Computed values

amorphous Al<sub>2</sub>O<sub>3</sub> surface with an OH density of 7.2 nm⁻², tricarbonyl(trimethylenemethane)ruthenium adsorbed on a full inhibitor layer of aniline (bound by aniline + OH* → C6H6N* + H2O; 4.5 per nm²), less one molecule per cell,, 1.11 nm² of surface per supercell / r2SCAN+rVV10 (remark: not checked against measurements; one patch of a glass that a learned potential made; the slab has a lower form) / molecular E<sub>ads</sub>, negative for exothermic adsorption: -0.52 eV
bare Cu(111), reaction aniline → NHPh* + H* (by N-H scission), 0.88 nm² cell, gas at 10 Pa / transition-state theory on rev-vdW-DF2//r2SCAN+rVV10 (remark: this method missed its lab check on sticking probabilities; assumes that the H is carried off) / log10 of the net rate per site in s⁻¹ at 150 °C, ignoring competing reactions: -4.9 / log10 of the net rate per site in s⁻¹ at 250 °C, ignoring competing reactions: -4.1 / log10 of the net rate per site in s⁻¹ at 350 °C, ignoring competing reactions: -3.5 / log10 of the net rate per site in s⁻¹ at 450 °C, ignoring competing reactions: -3.0
untwisted (0°) bilayer of PtSe<sub>2</sub> atop HfS<sub>2</sub> under in-plane interlayer translation from AbC AbC to AbC BcA, stacking listed bottom to top, anions in uppercase, layers strained to a common in-plane lattice constant / LDA (remark: not checked against measurements) / a: 3.620 Å / change in the electrostatic potential step (top vacuum minus bottom vacuum): 107.5 mV / switchable 2D sheet polarization (half the size of the change in dipole per area normal to the plane): 0.476 pC/m / sliding barrier (out of AbC AbC stacking): 32.24 meV per unit cell / sliding barrier per area (out of AbC AbC stacking): 2.841 meV/Å² / sliding barrier (out of AbC BcA stacking): 6.66 meV per unit cell
β-Si<sub>3</sub>N<sub>4</sub>(0001) with 6.0 OH/nm² and 6.0 NH/nm², reaction O-H* + MoCp2H2 → O-MoH(C5H5)2* + H2 (MoCp2H2 = bis(cyclopentadienyl)dihydridomolybdenum), 1.50 nm² of surface per supercell / rev-vdW-DF2//r2SCAN+rVV10 (remark: r2SCAN+rVV10 missed its lab check on barriers; the slab has a lower form) / ΔE‡ (from the adsorbed state): 1.55 eV / E<sub>TS</sub> − E(separated reactants): 0.81 eV
gas-phase ion-pair formation e⁻ + phenol → OPh⁺ + H⁻ + e⁻ / PBE0-D3(BJ)//ωB97X-D3(BJ) (remark: not checked against measurements) / minimum energy thermochemically required for the reaction at 0 K: 11.68 eV
amorphous TiO<sub>2</sub> surface with an OH density of 4.1 nm⁻², reaction C6H6N* + H2O → aniline + OH* at a full inhibitor layer of aniline (bound by aniline + OH* → C6H6N* + H2O; 2.7 per nm²), 1.46 nm² of surface per supercell / r2SCAN+rVV10 (remark: one patch of a glass that a learned potential made) / H–N separation at the saddle point for the bond that forms: 1.39 Å / O–Ti separation at the saddle point for the bond that forms: 2.17 Å / d<sub>TS</sub>(O–H) of the bond cleaved in the reaction: 1.12 Å / d<sub>TS</sub>(N–Ti) of the bond cleaved in the reaction: 2.16 Å / lower limit of the transition-state imaginary frequency: 671 cm⁻¹ / ΔE<sub>ZPE</sub> of the transition state with respect to the isolated reactants: 0.00 eV
a-In–Ga–Zn–O with cation ratio In:Ga:Zn = 4:1:1, O atom (bonded to 1 In, 2 Ga and 1 Zn; 3.65 Å from the defect) at interstitial H (charge +1; as a hydroxyl; nearest metals In at 2.3 Å, In at 2.6 Å, Zn at 2.6 Å, In at 2.6 Å and In at 2.8 Å) / HSE06 on r2SCAN geometries (remark: such values missed their lab check; a learned potential made the glass) / NQCC C_Q for ¹⁷O: 3.55 MHz
single Ir adatom at a B-type step on Ir(111) with Ti in every other edge site / transition-state theory on RPBE with r2SCAN+rVV10's prefactor (remark: the same calculation in r2SCAN+rVV10 missed its lab check on barriers; the adatom is metastable, as it's lower once it enters or rearranges the surface; the added element's arrangement is assumed) / hopping rate per path for step descent at 25 °C: 330 s⁻¹ / hopping rate per path for step descent at 100 °C: 31000 s⁻¹ / hopping rate per path for step descent at 250 °C: 5.4e+06 s⁻¹ / hopping rate per path for step descent at 400 °C: 9.4e+07 s⁻¹
loss of SH from GeH<sub>3</sub>(SH) to give GeH<sub>3</sub> in the gas phase / CCSD(T)//ωB97X-D3(BJ) (remark: not checked against measurements) / bond cleavage energy at 0 K: 3.29 eV
otherwise H-covered Si(110), reaction C2H2(g) → C2H2* (addition to dangling bonds; one C atom bonds to each site) at two top atoms that surface each other across a trough (bare Ge and bare Ge), 1.25 nm² cell / r2SCAN+rVV10 (remark: not checked against measurements) / E<sub>ads</sub> before reaction (negative = bound): -0.15 eV / E<sub>rxn</sub> (product vs. separated reactants): -2.22 eV
gas-phase dissociation MoCp2F → MoCpF + Cp / ωB97M-V//ωB97X-D3(BJ) (remark: not checked against measurements) / bond cleavage energy at 0 K: 3.41 eV
clean Ge(100) (p(2×2), buckled dimers), one impact of a neutral 25 eV Ar atom, incident along the normal, on a line that passes 0.78 Å from Ge 3.0 Å below the top and 1.28 Å from Ge 4.4 Å below the top, slab at 0 K, at the moment of the greatest force on the projectile / PBEsol on r2SCAN geometries (remark: not checked against measurements; one trajectory, not a mean) / relative potential energy (reference: substrate at rest, projectile far from the surface): 12.46 eV
single Cl-for-Si substitution in the terminating Si plane of CoSi<sub>2</sub>(111) / BEEF-vdW on rescaled rev-vdW-DF2 geometries (remark: the same calculation in rev-vdW-DF2 missed its lab check on pure metals; the thin clean slab is slightly more stable with its upper planes slid) / substitution energy ΔE<sub>sub</sub> (Cl source: HCl gas minus 0.5 H<sub>2</sub>, Si sink: solid Si): 0.26 eV / energy of the impurity at this site relative to the same kind of site 6.1 Å deep (negative means more stable here): -3.07 eV
m-HfO<sub>2</sub>, Hf vacancy defect, overall spin moment 0 μB when the defect charge is -2, 1 μB when it is -3, metastable arrangement when it is -2 / HSE (remark: one charge is never the lowest (negative U); one vibration describes it poorly; such values missed their lab check) / accepting-mode phonon energy ħΩ for charge state -2, along the -2/-3 configuration coordinate: 42 meV / HR factor, q = -3, starting at the q = -2 geometry: 160 / accepting-mode phonon energy ħΩ for charge state -3, along the -2/-3 configuration coordinate: 27 meV
SrAlSi (P-6m2), r2SCAN structure / GGA-PBEsol / ballistic conductance per unit area across the (0001) plane: 0.313 ×10¹⁵ S/m² / ballistic conductance per unit area across the (10-10) plane: 0.434 ×10¹⁵ S/m² / ballistic conductance per unit area across the (11-20) plane: 0.431 ×10¹⁵ S/m² / ballistic conductance per unit area across the (10-11) plane: 0.408 ×10¹⁵ S/m²
polar o-ZrO<sub>2</sub> with 3.12% of the cations replaced by Zn and 1.56% of the O sites left vacant as compensation, ε<sub>biax</sub> = -2%, (001) film, one Zr<sub>31</sub>ZnO<sub>63</sub> SQS, monodomain, axes: 1 long, 3 along P (P = 0 in fluorite) / r²SCAN (remark: not checked against measurements) / stiffness coefficient C11: 406 GPa / stiffness coefficient C22: 375 GPa / stiffness coefficient C33: 398 GPa / stiffness coefficient C23: 144 GPa / stiffness coefficient C13: 126 GPa / stiffness coefficient C12: 177 GPa